DFT results

| Compound | Space group | Case | Functional | E_f [eV per atom] |
|---|---|---|---|---|
| tetragonal B2CN | P-4m2 | - | r²SCAN | -0.4 |
| triclinic strontium manganese tungsten oxide Sr3Mn3W2O12 | P1 | - | r2SCAN+U | -2.6 |
| tetragonal magnesium indium aluminum telluride MgInAlTe4 | I-4 | - | HSEsol | -0.6 |
| cubic intermetallic V2ReNi | Fm-3m | spin polarization neglected | r²SCAN | -0.2 |
| triclinic silver bismuth fluoride AgBi2F12 | P-1 | - | PBE | -1.7 |
| rhombohedral lithium manganese nickel germanide Li3Mn4Ni4Ge4 | R3m | - | r²SCAN | -0.3 |
| rhombohedral sodium manganese tungsten chloride NaMnWCl6 | R3 | - | r2SCAN+U | -1.4 |
| rhombohedral sodium lanthanum hafnium oxide NaLaHf2O6 | R3 | - | r2SCAN+rVV10 | -3.6 |